## tetragonal HfTaNb₂C₄ (P4/mmm), substitutional Sn impurity at the Ta site, 1/4 substitution
GGA-PBE results
density of states within about 0.4 eV of the Fermi level: 0.313 states/eV per atom

## monoclinic Ga₆Te₄SeS (Cm)
r2SCAN+D3(BJ) results
energy of formation: -0.50 eV/atom

## monoclinic Ti₅C₂N₃ (100) (C2/m), thickness t = 8.7 Å
PET-MAD-S 1.6 (machine-learned potential) results
surface energy: 4.37 J/m2

## orthorhombic Ti₄VCN₄ (001) (Immm), thickness t = 22.3 Å
GGA-PBEsol results
surface energy: 3.02 J/m2

## Al3B5N8 (Cm), neutral N vacancy (site 7 of 8), 32-atom cell
GGA-PBE results
theoretical gap between filled and empty levels: 0.000 eV

## hexagonal Tl₃Br₂I (P6̄m2)
PET-MAD-S 1.6 (machine-learned potential) results
lowest optical phonon at the zone centre (negative if imaginary): 27.11 cm⁻¹

## orthorhombic GaAl₂As₃ (010) (Imm2), thickness t = 18.1 Å
PBE+D4 results
ionization energy: 5.04 eV

## MnFe (Pm-3m), (110) surface, 3.9 Å film
LDA results
remark: doubtful: it includes the strain energy of another functional's geometry
surface energy: 3.18 J/m2

## tetragonal ordered Zr₀.₅Ti₀.₅O₂ (I4̄m2), at a (001) biaxial strain of -1%
GGA-PBEsol results
lattice constant a: 3.848 Å
lattice constant c: 10.25 Å

## monoclinic PdTaNbS₆ (Cm), two-dimensional crystal, 2-layer-thick film
r2SCAN+D3(BJ) results
theoretical band gap: 0.00 eV

## wurtzite CdSe (112̄0), thickness t = 4.3 Å
PBEsol+D3(BJ) results
remark: doubtful: it includes the strain energy of another functional's geometry
surface energy: 0.54 J/m2

## monoclinic BaSeS (010) (Cc), thickness t = 9.9 Å
GGA-PBEsol results
ionization energy: 4.39 eV

## cubic Co₃Cu (Pm3̄m)
AM05 results
density of states within about 0.4 eV of the Fermi level: 1.246 states/eV per atom
spin polarisation near the Fermi level: -72.54 %
largest spin moment on one atom: 1.702 μB

## Ni2AlAs (Pmn21)
GGA-PBE results
remark: without LO-TO splitting
top optical phonon: 338 cm-1

## rhombohedral Au₅CuSn₆ (R3̄), neutral Sn-site vacancy, pure-element reservoirs, 24-atom supercell
r²SCAN results
defect formation energy: 1.09 eV

## tetragonal TiSb₂ (101) (I4/mcm), thickness t = 8.7 Å
r2SCAN+SOC results
work function: 4.14 eV

## rhombohedral CdSiCl₆ (R3), two-dimensional crystal, thickness 1 layer
GLLB-SC results
theoretical band gap: 6.48 eV

## MgCd3SSe3 (R3m), (11-20) surface, 4.2 Å film
RPBE results
electron affinity: 3.31 eV

## rhombohedral BiSbSTe₂ (R3m), two-dimensional crystal, thickness 1 layer
PBE+D3(BJ) results
mean distance to the nearest neighbour: 2.961 Å
height between the outermost atoms: 6.964 Å
lattice constant a: 4.173 Å

## monoclinic NaO₃Cl (001) (P2₁/m), thickness t = 6.2 Å
GGA-PBEsol results
surface energy: 0.10 J/m2

## Sr3CrN3 (P63/m), (0001) surface, 7.9 Å film
GGA-PBE results
remark: doubtful
work function: 2.63 eV

## orthorhombic IrRuO₄ (Cmmm)
LAK results
volume: 10.9 Å³/atom

## orthorhombic ordered CoBr₂.₅Cl₀.₅ (Amm2)
rev-vdW-DF2 results
mean distance from Br to its 2 nearest neighbours: 2.392 Å

## alpha-MoCl₃, neutral interstitial Mo, 32-atom cell, Cl-rich growth conditions
PET-OMat-S (machine-learned potential) results
remark: doubtful: it includes the strain energy of another functional's geometry
defect formation energy: 6.84 eV

## WSSe, substitutional Sb impurity at the S site in a sheet, 1/12 substitution
GGA-PBE results
remark: doubtful
work function: 4.94 eV

## Ti2CN (R-3m), V substituting for Ti, 1 in 14
PET-OMAD-S (machine-learned potential) results
substitution energy: 1.24 eV

## hexagonal TaMoSe₄ (P6̄m2)
GGA-PBE results
density of states within about 0.4 eV of the Fermi level: 0.363 states/eV per atom

## rhombohedral ordered PbS₀.₇₅Se₀.₂₅ (R3̄m), neutral Se-site vacancy, pure-element reservoirs, 32-atom supercell
r²SCAN results
remark: doubtful: it includes the strain energy of another functional's geometry
defect formation energy: 2.50 eV

## ZrHfN2 (P4/mmm), (110) surface, 9.1 Å film
GGA-PBEsol results
density of states within about 0.2 eV of the Fermi level: 0.399 states/eV per atom

## monoclinic ordered W₀.₅Mo₀.₅O₃ (Pm), two-dimensional crystal, thickness 1 layer
PBE0@PBE results
theoretical band gap: 3.44 eV

## TiTa4VC4 (C2/m)
GGA-PBEsol results
energy of formation: -0.69 eV/atom

## Zr5C2N3 (C2/m)
r²SCAN results
density of states within about 0.2 eV of the Fermi level: 0.261 states/eV per atom